amorphous InGaO_x (In/Ga = 1/2), Ga atom (with a share of the trapped electrons; neighbours O at 1.85, 1.88 and 1.88 Å; nearest metal In at 2.54 Å; 2.83 Å from the defect) at an O vacancy holding one H (charge -1; as H on metal; the missing O was bonded to 3 In and 1 Ga; nearest metals Ga at 1.8 Å, In at 2.2 Å, In at 2.4 Å, In at 2.7 Å and Ga at 2.8 Å)
functional: r2SCAN ΔSCF
remark: not checked against measurements; a learned potential made the glass; metals trap two of the electrons, and in HSE06 such forms are almost never as stable as charge +1; includes a lasting rearrangement of the glass; without the cell's charged background, about 0.2 eV higher per unit of positive charge
Ga 2p XPS binding energy shift vs. the mean over Ga atoms in the defect-free film: -0.67 eV